* NbSeTe (P-3m1): RPBE density of states N(E) averaged over approximately EF ± 0.2 eV 0.991 states/eV per atom
* Ga5P2Bi3 (Imm2): DFT (r2SCAN) density of states N(E) averaged over approximately EF ± 0.2 eV 0.057 states/eV per atom
* B2 AlNi (Pm-3m): DFT (PBEsol) density of states N(E) averaged over approximately EF ± 0.2 eV 0.414 states/eV per atom, mean Fermi speed 7.351 10⁵ m/s
* KNdTe2 (potassium neodymium telluride) (R-3m): WC density of states N(E) averaged over approximately EF ± 0.2 eV 3.986 states/eV per atom, mean Fermi speed 0.264 10⁵ m/s, spin polarisation in the vicinity of the Fermi level 100 %, largest local spin magnetic moment μ_spin 3.207 μ_B
* VTiCN (P4/mmm), +2% uniaxial strain along [001]: DFT (PBE) density of states N(E) averaged over approximately EF ± 0.2 eV 0.546 states/eV per atom, mean Fermi speed 4.801 10⁵ m/s
* In2GaNAs2 (Imm2), +0.8% biaxial strain in the (010) plane: DFT (LDA) density of states N(E) averaged over approximately EF ± 0.2 eV 0.105 states/eV per atom, energy difference ΔE with respect to the unstrained lattice 1.165 meV per atom, ⟨σ∥⟩ (tension positive) 1.104 GPa
* Cu2GaAl2 (P3m1): LDA (VWN) density of states N(E) averaged over approximately EF ± 0.2 eV 0.319 states/eV per atom
* L10 NiFe, started as P4/mmm: DFT (LDA) density of states N(E) averaged over approximately EF ± 0.2 eV 0.595 states/eV per atom, mean Fermi speed 4.902 10⁵ m/s, spin polarisation in the vicinity of the Fermi level -37.33 %, largest local spin magnetic moment μ_spin 2.641 μ_B, energy per atom referenced to the CsCl-type structure -177.2 meV per atom; vs experiment: Fe0.5Ni0.5 (alloy, Fm-3m): ordered moment = 2.54 μB (single crystal, for Fe, 300 K, disordered, neutron scattering)
* GeSi3C3Sn (P3m1): DFT (LDA) density of states N(E) averaged over approximately EF ± 0.2 eV 0.227 states/eV per atom
* rock-salt ScN (Fm-3m), at 5 GPa: DFT (PBEsol) density of states N(E) averaged over approximately EF ± 0.2 eV 0.033 states/eV per atom
* intermetallic MnRu3 (Cmmm), on the lattice of MnFe3: DFT (PBE) density of states N(E) averaged over approximately EF ± 0.2 eV 1.519 states/eV per atom, mean Fermi speed 3.310 10⁵ m/s, spin polarisation in the vicinity of the Fermi level 15.95 %, largest local spin magnetic moment μ_spin 1.559 μ_B
* intermetallic RuIr (P-6m2), +0.5% biaxial strain in the (10-10) plane: DFT (PBEsol) density of states N(E) averaged over approximately EF ± 0.2 eV 0.880 states/eV per atom, mean Fermi speed 5.550 10⁵ m/s, energy difference ΔE with respect to the unstrained lattice 1.625 meV per atom, ⟨σ∥⟩ (tension positive) 3.776 GPa
* intermetallic Ni2AgSn (Fm-3m): WC density of states N(E) averaged over approximately EF ± 0.2 eV 0.548 states/eV per atom, mean Fermi speed 6.341 10⁵ m/s
* Mn6RuPtC2 (manganese ruthenium platinum carbide) (P4/mmm): DFT (PBE) (remark: doubtful) density of states N(E) averaged over approximately EF ± 0.2 eV 0.647 states/eV per atom, spin polarisation in the vicinity of the Fermi level 6.06 %, largest local spin magnetic moment μ_spin 2.962 μ_B
* intermetallic Nb3WMo3 (R3m), +3% biaxial strain in the (0001) plane: DFT (PBEsol) density of states N(E) averaged over approximately EF ± 0.2 eV 0.774 states/eV per atom, energy difference ΔE with respect to the unstrained lattice 27.04 meV per atom, ⟨σ∥⟩ (tension positive) 8.830 GPa
* ZrCuSiAs (P4/nmm), +2% biaxial strain in the (001) plane, other dimensions held: DFT (PBEsol) density of states N(E) averaged over approximately EF ± 0.2 eV 0.176 states/eV per atom, energy difference ΔE with respect to the unstrained lattice 12.62 meV per atom, ⟨σ∥⟩ (tension positive) 6.252 GPa
* ThPt2Si2 (thorium platinum silicide) (P4/nmm), -2% biaxial strain in the (001) plane: DFT (PBEsol) density of states N(E) averaged over approximately EF ± 0.2 eV 0.362 states/eV per atom, ⟨σ∥⟩ (tension positive) -4.587 GPa
* ordered Sn0.5Ge0.5 (C2/m): DFT (PBEsol) density of states N(E) averaged over approximately EF ± 0.2 eV 0.447 states/eV per atom
* HfZr2V2N5 (R-3m), +3% biaxial strain in the (11-20) plane: DFT (PBEsol) density of states N(E) averaged over approximately EF ± 0.2 eV 0.524 states/eV per atom, energy difference ΔE with respect to the unstrained lattice 28.70 meV per atom, ⟨σ∥⟩ (tension positive) 14.61 GPa
* Ga2NP (P3m1), at 5 GPa: LAK density of states N(E) averaged over approximately EF ± 0.2 eV 0.043 states/eV per atom
* hcp Rh (P63/mmc), +2.4% uniaxial strain along [11-20], other dimensions held: DFT (PBE) density of states N(E) averaged over approximately EF ± 0.2 eV 1.823 states/eV per atom, energy difference ΔE with respect to the unstrained lattice 9.423 meV per atom, stress along the uniaxial loading direction (positive for tension) 8.978 GPa
* MoNb2N3 (molybdenum niobium nitride) (P-3m1): DFT (PBEsol) density of states N(E) averaged over approximately EF ± 0.2 eV 0.569 states/eV per atom
* NbWCN (Pmma), -4.5% biaxial strain in the (001) plane: DFT (r2SCAN) density of states N(E) averaged over approximately EF ± 0.2 eV 0.196 states/eV per atom, energy difference ΔE with respect to the unstrained lattice 107.3 meV per atom, ⟨σ∥⟩ (tension positive) -38.19 GPa
* CoPt2NiSi4 (cobalt platinum nickel silicide) (Pm): DFT (LDA) density of states N(E) averaged over approximately EF ± 0.2 eV 0.300 states/eV per atom
* SnNiPF (P4/mmm): LDA (VWN) density of states N(E) averaged over approximately EF ± 0.2 eV 1.141 states/eV per atom, mean Fermi speed 2.230 10⁵ m/s, spin polarisation in the vicinity of the Fermi level -77.65 %, largest local spin magnetic moment μ_spin 0.650 μ_B
* HfAu2 (I4/mmm): WC density of states N(E) averaged over approximately EF ± 0.2 eV 0.475 states/eV per atom, mean Fermi speed 3.086 10⁵ m/s
* Fe3PtSeTe3 (P3m1): DFT (PBEsol) (remark: doubtful) density of states N(E) averaged over approximately EF ± 0.2 eV 0.975 states/eV per atom, spin polarisation in the vicinity of the Fermi level -25.25 %, largest local spin magnetic moment μ_spin 1.758 μ_B
* intermetallic AuMg3 (P63/mmc): r2SCAN+D4 (remark: doubtful) density of states N(E) averaged over approximately EF ± 0.2 eV 0.278 states/eV per atom
* NiCoSi2 (nickel cobalt silicide) (P4/mmm): optB88-vdW density of states N(E) averaged over approximately EF ± 0.2 eV 0.524 states/eV per atom, mean Fermi speed 4.219 10⁵ m/s
* ZrNbMo2Si4 (zirconium niobium molybdenum silicide) (Pmmm): DFT (LDA) density of states N(E) averaged over approximately EF ± 0.2 eV 0.580 states/eV per atom
* SnSiGe2 (R3m), -3% biaxial strain in the (0001) plane: DFT (r2SCAN) density of states N(E) averaged over approximately EF ± 0.2 eV 0.084 states/eV per atom
* Ti2PdZn (P4/mmm), -1% biaxial strain in the (001) plane: DFT (PBEsol) density of states N(E) averaged over approximately EF ± 0.2 eV 1.036 states/eV per atom, mean Fermi speed 2.624 10⁵ m/s, energy difference ΔE with respect to the unstrained lattice 0.929 meV per atom, ⟨σ∥⟩ (tension positive) -1.044 GPa